Calculated properties

We ran DFT-HSE06 on Sn<sub>3</sub>ZnPt<sub>4</sub>Ce<sub>2</sub> [P-4m2] (-2.25% biaxial strain in the (110) plane) and found that its total magnetic moment per atom is 0.2 Bohr magnetons per atom.
When Co<sub>3</sub>ZrV<sub>2</sub> [P4/mmm] is calculated with DFT (LDA), the total magnetic moment per atom is 0.2 Bohr magnetons per atom.